At the r²SCAN level, an O atom (bonded to 2 In and 1 Ga at 1.85 to 2.15 Å) in low-density a-InGaZnO4 model with ρ = 5.24 g·cm⁻³ (defect-free, melt-quenched sample 5) (remark: such values missed their lab check; a learned potential made the glass) shows a C_Q (e²qQ/h) of ¹⁷O of 3.40 MHz and a quadrupolar asymmetry parameter ηQ of 0.12.